Calculated properties

Compound	Case	Theory	Effective coordination number of neodymium	Mean bond length of neodymium atoms [angstrom]	Effective coordination number of hafnium	Mean bond length of hafnium atoms [angstrom]	Effective coordination number of oxygen	Mean bond length of oxygen atoms [angstrom]
P21/c monoclinic phase of HfO$_2$ with Nd dopants at 6.25% of cation sites and charge-neutralizing O vacancies at 1.56% of sites	fully relaxed, single Hf$_{30}$Nd$_2$O$_{63}$ SQS	r²SCAN+rVV10	6.2	2.314	6.6	2.126	3.4	2.133